| Formula | Space group | Case | Theory | Remark | Result |
|---|---|---|---|---|---|
| monoclinic ZrO2 | P21/c | Cl on O's site next to Ga on Zr's site, charge -2, on the O site with 3 Zr at 2.05 to 2.16 Å | r²SCAN | such values missed their lab check, which had only other elements | initial-state Zr 3d BE shift vs. pristine bulk (one atom, 2.6 Å from defect center) -0.20 eV; initial-state Zr 3d BE shift vs. pristine bulk (one atom, 3.1 Å from defect center) -0.06 eV; initial-state Zr 3d BE shift vs. pristine bulk (one atom, 3.4 Å from defect center) -0.52 eV; initial-state Zr 3d BE shift vs. pristine bulk (one atom, 3.6 Å from defect center) -0.46 eV; initial-state Zr 3d BE shift vs. pristine bulk (one atom, 4.4 Å from defect center) -0.51 eV; initial-state Zr 3d BE shift vs. pristine bulk (one atom, 5.0 Å from defect center) -0.48 eV |
| Ru | P63/mmc | solute Mn on the (0001) surface, unreconstructed, with the A step (close-packed, with a square microfacet), on the vicinal (01-19) surface with terraces 10.5 Å wide on average, between A and B steps in turn, one Mn per 8.1 Å of step, with Mn as an adatom on the terrace, in an fcc hollow | GGA-PBEsol | not checked against measurements; on a coarse k-mesh | energy above the most favorable adatom position on the terrace 0.16 eV |
| the reaction O2* → 2 O* on Ir(211) precovered with 1.6 (MeCp) per nm² | - | 1.82 nm² cell | optB88-vdW//rev-vdW-DF2 | the same calculation in rev-vdW-DF2 missed its lab check on clean surfaces' barriers; any barrier to entering the layer is left out; no saddle was found on the path | apparent barrier along the proposed path, referenced to the gas-phase reactant -2.69 eV |
| alpha-Al$_{2}$O$_{3}$ | - | defect pair of a Ga atom occupying an Al lattice site and a C atom occupying an O lattice site, charge +3, spin 1/2, about C1 symmetry, nucleus: O with 1 C at 1.42 Å and 3 Al at 1.95 to 2.08 Å, 1.42 Å from the atom with the most spin | HSE | - | ¹⁷O principal hyperfine coupling constant (smallest in magnitude) 3.87 MHz; ¹⁷O HFC principal value A$_{ii}$ (second largest in magnitude) 5.24 MHz; ¹⁷O HFC principal value A$_{ii}$ (greatest in magnitude) -37.6 MHz; core correction A$_{1c}$ to the ¹⁷O Fermi-contact hyperfine coupling 9.67 MHz |
| Si–N bond cleavage by aqueous OH⁻ in the silicon nitride cluster model SiF$_{3}$-NHSiH$_{3}$ | - | microsolvated by 2 extra waters, 1 mol/L etchant, associative route | LC-ωPBE-D3(BJ)/SMD//B3LYP-D4 | this method missed its lab check | reactant-complex free energy at 25 °C, referenced to the free reactants 2.5 kJ mol⁻¹; ΔG‡(TS1) vs. separated reactants (Si–O formation + H transfer, 25 °C) 25.1 kJ mol⁻¹; ΔG for forming the first intermediate, an adduct, from the separate reactants at 25 °C -83.5 kJ mol⁻¹; Gibbs free energy of the second transition state (H transfer) relative to the separated reactants at 25 °C -25.7 kJ mol⁻¹; Gibbs free energy change from the separated reactants to the second intermediate, an adduct, at 25 °C -27.5 kJ mol⁻¹; Gibbs free energy change from the separated reactants to the product complex at 25 °C -102.8 kJ mol⁻¹ |
| monoclinic HfO2 | P21/c | Ti on Hf's site next to interstitial N, charge 0, spin 1/2, about C1 symmetry, nucleus: Ti with 7 O at 1.94 to 2.54 Å and 1 N at 2.04 Å, part of the defect, 2.04 Å from the atom with the most spin | HSE | this charge is never the stable one | atomic spin population (Voronoi partitioning) -0.044 electrons; local s-channel spin population (PAW-sphere projection) -0.001 electrons; site-projected net spin of p character (PAW sphere) -0.002 electrons; integrated d spin density inside the atomic PAW sphere -0.045 electrons |
| reaction Hf(NH3)Cp2* → Hf(NH2)Cp2* + H* on Hf/N-terminated HfN(100) | - | - | harmonic transition-state theory on r2SCAN+rVV10//rev-vdW-DF2 | the same calculation in rev-vdW-DF2 missed its lab check on barriers; the barrier may be far too high, as the path may not begin at the reactant's lowest pose; DFT didn't follow the whole path | base-10 logarithm of the forward reaction rate constant in s⁻¹ at 200 °C -0.2; base-10 logarithm of the forward reaction rate constant in s⁻¹ at 300 °C 2.2; base-10 logarithm of the forward reaction rate constant in s⁻¹ at 400 °C 3.8; base-10 logarithm of the per-site reverse rate constant in s⁻¹ at 300 °C and unit coverages -12.2 |
| amorphous Hf2Si2O5N2 | - | reaction Si-N + HBr → Si-Br + H-N of one molecule with one Si-N bond, at one 1.72 Å bond picked as typical, with the attacked Si bonded to 2 O and 2 N, and the leaving N to 3 Si at angles of 109° and 128° to the bond | PBE0-D3(BJ) on r2SCAN+rVV10 geometries | a learned potential made the glass; the molecule splits at another bond first; the attacked bond doesn't fully break | theoretical Γ–Γ gap of the periodic cell in the product configuration 5.03 eV |
| one H atom on free-standing monolayer h-BN with a single B vacancy whose 3 rim atoms are replaced by O | - | - | r2SCAN+rVV10 | r2SCAN+rVV10 missed the one such barrier measured; the atom probably desorbs more easily than it passes | energy barrier from its landing spot through the sheet to the opposite side 1.16 eV |
| O vacancy capturing one H in amorphous In-Si-O (In:Si = 14:1) | - | - | HISS | a learned potential made the glass; not checked against measurements; only 6 of 12 sites gave a value | standard deviation over sites of the reaction energy per H for filling the vacancy from H$_{2}$ gas, charge state 0 empty and +1 filled, Fermi level at the CBM 0.27 eV |
| alpha-quartz GeO$_{2}$ | - | defect pair of an O monovacancy and a P atom occupying a Ge lattice site, charge -1, C1 symmetry, local vibrational mode: the 4th highest of 7, in a phonon gap | r²SCAN | its lab check passed, but had no case like this | harm. freq. 658 cm-1 |
| isolated Rh adatom at a close-packed step edge of Ag(100) | - | - | GGA-PBEsol | the adatom is metastable, as it's lower once it enters or rearranges the surface | energy at the lower step edge relative to the terrace -0.471 eV |
| magnesium- and hafnium-codoped wurtzite GaN, with 16.7% and 16.7% of cation sites occupied, respectively | - | biaxially strained (0%) (0001) film, single Ga$_{32}$Mg$_{8}$Hf$_{8}$N$_{48}$ SQS, coherent polarization reversal through the layered hexagonal phase | HSE06 on r2SCAN+rVV10 geometries | - | theoretical band gap (at the transition state) 2.73 eV |
| gas-phase ligand exchange PtH2(MeCp)(CH3) + BH3 → PtH3(MeCp) + BH2CH3 | - | - | PBE0-D3(BJ)//ωB97X-D3(BJ) | not checked against measurements | Δ$_{r}$H(298 K) -82.5 kJ mol⁻¹ |
| clean rutile-TiO$_{2}$(110) slab | - | Cl atom (in Cl3Si; bonded to Si; Cl-Si 2.05 Å; one of 2 alike) of the adsorbed product of the step Si2Cl6 → SiCl3* + SiCl3* (SiCl3 = trichlorosilyl), 0.87 nm⁻² coverage | HSE06 ΔSCF on r2SCAN+rVV10 geometries | its lab check passed, but had no case like this; the product may have lower forms | Cl 2p3/2 binding energy (referenced to the vacuum level of the adsorbate-free surface, calibrated to one measured line) 204.43 eV |
| N-on-Si substitutional center near the interface of SiO$_{2}$ with the polar basal planes of 4H-SiC | - | 0.6 Å from the SiO$_{2}$/4H-SiC(000$\bar{1}$) interface (C face, interface 2), on the SiC side, site bonded to 4 C | HSE | one site in one model | M$_{tot}$ (spin) for charge state -3 0.00 Bohr magnetons; nearest-neighbour distance of the N atom (N–C), q = -3 1.453 Å; Q(N) from IAO analysis, charge state -3 -0.80 e |
| non-crystalline In–Ga–Zn oxide with [In]:[Ga]:[Zn] = 10:1:1 | - | O atom (bonded to 3 In and 1 Ga at 1.90 to 2.41 Å), sample 6, generated by quenching, no defect introduced | r²SCAN | such values missed their lab check; a learned potential made the glass; the sign means little, as η is near 1 | ¹⁷O C_Q 2.34 MHz; quadrupolar asymmetry 0.99 |
| SiH$_{2}$CH$_{3}$/CoSi$_{2}$(111) (Si-terminated) with 3.4 EtCp/nm² preadsorbed | - | 1.49 nm² surface supercell | RPBE//rev-vdW-DF2 | the same calculation in rev-vdW-DF2 missed its lab check on clean surfaces; the layer has a lower arrangement that the search missed | formation energy (gas-phase references: CH$_{4}$, SiH$_{4}$, H$_{2}$) 0.53 eV |
| Ga2O3 | R-3c | corundum-type structure, in tension along [2-1-10], other stresses relaxed | RPBE | not checked against measurements; in r2SCAN an instability sets in before the peak | engineering strain at the peak of the tensile stress–strain curve 10.6 % |
| hexagonal La$_{2}$O$_{3}$ | - | defect pair of a N atom occupying an O lattice site and a N atom occupying an O lattice site, charge +1, spin 1/2, on the O site with 6 La at a mean 2.73 Å and the O site with 4 La at a mean 2.39 Å, about Cs symmetry, nucleus: N with 1 N at 1.36 Å and 6 La at 2.65 to 2.94 Å, part of the defect and with the most spin | DD-PBE0 on HSE06 geometries | this charge is never the stable one | ¹⁴N isotropic hyperfine coupling constant 13.4 MHz; dipolar hyperfine coupling T of ¹⁴N (A∥ = A$_{iso}$ + 2T) 22.1 MHz; e²Qq/h (¹⁴N) -3.21 MHz; atomic spin population (Voronoi partitioning) 0.465 electrons |
| reaction CuO(Cp)* → CuO* + (Cp)* on Cu(111) | - | - | harmonic transition-state theory on rev-vdW-DF2 | this method missed its lab check on barriers | base-10 logarithm of the forward reaction rate constant in s⁻¹ at 200 °C 6.3; base-10 logarithm of the forward reaction rate constant in s⁻¹ at 300 °C 7.4; base-10 logarithm of the forward reaction rate constant in s⁻¹ at 400 °C 8.2; base-10 logarithm of the per-site reverse rate constant in s⁻¹ at 300 °C and unit coverages 10.3 |
| alpha-quartz SiO$_{2}$ | P3$_{2}$21 | defect pair of a Na interstitial defect and a N atom occupying an O lattice site, charge -1, spin 1/2, about C1 symmetry, nucleus: O with 2 Si at 1.60 to 1.66 Å, 1.66 Å from the atom with the most spin | DD-PBE0 on HSE06 geometries | this charge is never the stable one | ¹⁷O isotropic hyperfine coupling constant -29.6 MHz; axial component of the ¹⁷O hyperfine tensor, (A∥ − A$_{iso}$)/2 -4.23 MHz; ¹⁷O quadrupole coupling constant -5.51 MHz; atomic spin population (Voronoi partitioning) 0.031 electrons |
| a-Ga-Zn-O (cation ratio Ga:Zn = 1:2) | - | Zn atom (bonded to 4 O; 3.08 Å from the defect) at interstitial H (charge -1; as H on metal; nearest metals Zn at 1.7 Å, Ga at 1.7 Å, Ga at 2.7 Å, Zn at 2.8 Å and Zn at 3.1 Å) | LAK on r2SCAN geometries | such values missed their lab check; a learned potential made the glass; usually not the lowest form at this charge | QCC C_Q for Zn-67 26.0 MHz |
| WS$_{2}$ monolayer | - | one impact of a neutral 15 eV Ar atom, normal incidence, on a line 0.49 Å from S at the top and 1.42 Å from W 1.6 Å below the top, slab at 0 K, depth measured down from the highest host atom, negative above it | r2SCAN molecular dynamics | one trajectory, not a mean | projectile depth after 69 fs -1.48 Å; projectile depth after 83.9 fs -2.08 Å; projectile depth after 96.5 fs -2.68 Å; projectile depth after 108.7 fs -3.28 Å; projectile depth after 120.9 fs -3.88 Å |